{"compound": "Au2CdZr3", "space_group": "P4/mmm, tetragonal", "method": "HSE06 hybrid DFT", "theoretical band gap E_g [eV]": 0.00}
{"compound": "SSe3TaW", "space_group": "Pm, monoclinic", "system": "(001) biaxial strain, ε = +1.5%", "method": "HISS+SOC", "mean density of states in a window of roughly ±0.2 eV centred on E_F [states/eV per atom]": 0.320}